DFT results

1. amorphous MoO₃ slab with a surface OH density of 4.1 per nm², modeling the native oxide on molybdenum, reaction [C6H6N]* + HfCl4 → Cl* + [C6H6N]HfCl3 at a full inhibitor layer of aniline (bound by aniline + OH* → C6H6N* + H2O; 2.7 per nm²), 1.46 nm² cell, gas at 10 Pa: transition-state theory on HSE06-D3(BJ)//r²SCAN+rVV10 (remark: not checked against measurements; from a constrained structure, not a true saddle; one patch of a glass that a learned potential made; the products lie above the transition state; with estimated vibrations) log10 of the rate constant of the reaction from the adsorbed state in s⁻¹ (250 °C) -5.4
2. dissociation of adsorbed Rh(cyclo[CCH₂CH₂CHCHCH₂CH₂CH]) into Rh* and cyclo[CCH₂CH₂CHCHCH₂CH₂CH]* on Rh(211): r²SCAN+rVV10//rev-vdW-DF2 (remark: the same calculation in rev-vdW-DF2 missed its lab check; DFT didn't follow the whole path; the saddle is mainly another motion than the bond's breaking; the slab's lower magnetic state isn't used) activation barrier from the adsorbed reactant 1.50 eV
3. NH₂/NH-terminated a-Si₃N₄ (4.3 NH₂ nm⁻², 4.3 NH nm⁻²), I atom (bonded to Hf; one of 4 alike) of intact adsorbed HfI4, coverage 0.86 per nm²: r²SCAN ΔSCF on r²SCAN+rVV10 geometries (remark: its lab check passed, but had no case like this; one small patch, and a learned potential made the glass; the surface is metastable, as it has a lower form; at best metastable, as a reacted form is lower) core-level I 3d5/2 binding energy (from the vacuum level of the adsorbate-free surface, calibrated to one measured line) 622.96 eV
4. hydroxylated monoclinic ZrO2(-111), with 2.3 terminal OH, 2.3 bridging OH and 2.3 H2O per nm², reaction O-H* + GaMe3 → O-GaMe2* + CH4 (first ligand exchange), 1.33 nm² cell: r²SCAN+rVV10 length of the new Ga-O bond in the product 1.93 Å
5. reaction TaI* → Ta* + I* on N-terminated ε-TaN(10-11): optB88-vdW//rev-vdW-DF2 (remark: this method puts whole depositions too far uphill) reaction energy (each species adsorbed separately) 0.27 eV
6. AlCo (Pm3̄m), slip by 1/2[11-1] on (112): PBEsol on r²SCAN geometries (remark: not checked against measurements) unstable stacking fault energy (relaxed only along the normal) 1433 mJ/m², fault energy after the whole slip (relaxed only along the normal) 1486 mJ/m²
7. second intermediate in the aqueous cleavage of the Si-O bond of Si(OCH3)2(CH2OC(O)(C(CH3)(=CH2)))-OCH3 by acid hydrolysis with H3O⁺, 3 further explicit waters, etchant at 1 mol/L, associative path; at this point: adduct: B3LYP-D4/C-PCM Si-O distance (bond to the leaving group) 1.931 Å
8. the reaction Ni(tmeda)* → Ni(CH3N(CH2)CH2CH2N(CH3)CH3)* + H* on NiAl(110), tmeda: tetramethylethylenediamine: non-spin-polarized r²SCAN+rVV10//rev-vdW-DF2 in VASP (remark: the same calculation in rev-vdW-DF2 missed its lab check; these minima needn't be the lowest) forward barrier from the local minimum just before the transition state 0.896 eV, reverse barrier from the local minimum just after the transition state 0.178 eV
9. Be-doped rock-salt MgO (1 Be replacing Mg in 16 formula units), (001) film at +2% biaxial strain, space group Cm, pseudocubic axes a ≤ b: DFT (LDA) (remark: the same calculation in PBEsol on the r2SCAN+rVV10 structure missed its lab check) optical permittivity along a 3.18, optical permittivity along b 3.18, optical permittivity along c 3.12
10. gas-phase silylation Ni(tmeda)Cl2 + Si2H6 → Ni(tmeda)(SiH3)Cl + SiH3Cl, tmeda: tetramethylethylenediamine: transition-state theory with Eckart tunneling on PW6B95-D3(BJ)//ωB97X-D3(BJ) (remark: not checked against measurements; needs a change of spin, so may be far slower) log10 of the rate constant in cm³ molecule⁻¹ s⁻¹ (100 °C, singlet path, high-pressure limit) -29.8, log10 of the rate constant in cm³ molecule⁻¹ s⁻¹ (200 °C, singlet path, high-pressure limit) -26.8, log10 of the rate constant in cm³ molecule⁻¹ s⁻¹ (300 °C, singlet path, high-pressure limit) -24.9, log10 of the rate constant in cm³ molecule⁻¹ s⁻¹ (400 °C, singlet path, high-pressure limit) -23.5
11. 4H-CSi (P6₃mc), interstitial Ca, in the lowest form on its migration path: DFT-PBEsol (remark: a rival form or path lies close; not checked against measurements) relaxation volume (charge +2, Fermi level at the valence band top) 19.2 Å³, relaxation volume (charge +2, Fermi level at the conduction band bottom) 19.5 Å³
12. reaction C2H6* → 2 CH3* on Si-terminated C49-TiSi2(021) (axes a < c < b): harmonic transition-state theory on RPBE//rev-vdW-DF2 log10 of the forward rate constant in s⁻¹ (200 °C) -13.2, log10 of the forward rate constant in s⁻¹ (300 °C) -8.8, log10 of the forward rate constant in s⁻¹ (400 °C) -5.7, log10 of the backward rate constant in s⁻¹ (300 °C, per site at unit coverages) -11.6, log10 of the reaction probability per collision from the gas (300 °C) -23.5